We ran PET-OMat-S (machine-learned potential) on Zn6S4SeTe (P3m1) and found that its formation enthalpy is -0.70 eV/atom. We ran vdW-DF-cx on C5Ge4Si3 (P3m1, #156) (remark: doubtful: it includes the strain energy of another functional's geometry) and found that its formation enthalpy is 0.60 eV/atom.